DFT results

When a single Cr adatom at a close-packed step on vicinal Pt(100) is calculated with transition-state theory on r2SCAN+rVV10 (remark: this method missed its lab check on barriers), the hopping rate per path along the step edge, at its foot, at 25 °C is 1100 s⁻¹, the hopping rate per path along the step edge, at its foot, at 100 °C is 94000 s⁻¹, the hopping rate per path along the step edge, at its foot, at 250 °C is 1.6e+07 s⁻¹ and the hopping rate per path along the step edge, at its foot, at 400 °C is 2.7e+08 s⁻¹.
When a single Bi adatom at a B step (with a triangular microfacet) of Pd(111) is calculated with transition-state theory on RPBE with PBEsol's prefactor (remark: the same calculation in r2SCAN+rVV10 missed its lab check on barriers; the slab's magnetism may be an artefact), the hopping rate per path along the step edge, at its foot, at 25 °C is 9100 s⁻¹, the hopping rate per path along the step edge, at its foot, at 100 °C is 400000 s⁻¹, the hopping rate per path along the step edge, at its foot, at 250 °C is 3e+07 s⁻¹ and the hopping rate per path along the step edge, at its foot, at 400 °C is 3.3e+08 s⁻¹.
We ran transition-state theory on RPBE on a single Ag atom adsorbed at an A-type, square-microfaceted step of Ni(111) (remark: the same calculation in r2SCAN+rVV10 missed its lab check on barriers) and found that its hopping rate per path along the step edge, at its foot, at 25 °C is 3.1e+09 s⁻¹, its hopping rate per path along the step edge, at its foot, at 100 °C is 1.1e+10 s⁻¹ and its hopping rate per path along the step edge, at its foot, at 250 °C is 5e+10 s⁻¹.
When a single Mg adatom at a close-packed step on vicinal W(110) is calculated with transition-state theory on RPBE with r2SCAN+rVV10's prefactor (remark: the same calculation in r2SCAN+rVV10 missed its lab check on barriers), the hopping rate per path along the step edge, at its foot, at 25 °C is 1.7e+08 s⁻¹, the hopping rate per path along the step edge, at its foot, at 100 °C is 1.2e+09 s⁻¹, the hopping rate per path along the step edge, at its foot, at 250 °C is 1.2e+10 s⁻¹ and the hopping rate per path along the step edge, at its foot, at 400 °C is 4.2e+10 s⁻¹.
When a single W atom adsorbed at an A-type, square-microfaceted step of Zn(0001) is calculated with transition-state theory on PBEsol (remark: the same calculation in r2SCAN+rVV10 missed its lab check on barriers; the adatom is metastable, as it's lower once it enters or rearranges the surface; the adatom is partly embedded, or the surface buckles under it; probably depends on the cell's size; the prefactor is assumed, and may be tenfold off), the hopping rate per path along the step edge, at its foot, at 25 °C is 1.5e-08 s⁻¹, the hopping rate per path along the step edge, at its foot, at 100 °C is 0.00026 s⁻¹, the hopping rate per path along the step edge, at its foot, at 250 °C is 19 s⁻¹ and the hopping rate per path along the step edge, at its foot, at 400 °C is 10000 s⁻¹.
We ran transition-state theory on RPBE with PBEsol's prefactor on a single Zr adatom at a close-packed step on vicinal Ta(110) (remark: the same calculation in r2SCAN+rVV10 missed its lab check on barriers) and found that its hopping rate per path along the step edge, at its foot, at 25 °C is 1e+07 s⁻¹, its hopping rate per path along the step edge, at its foot, at 100 °C is 1.2e+08 s⁻¹, its hopping rate per path along the step edge, at its foot, at 250 °C is 2e+09 s⁻¹ and its hopping rate per path along the step edge, at its foot, at 400 °C is 9.4e+09 s⁻¹.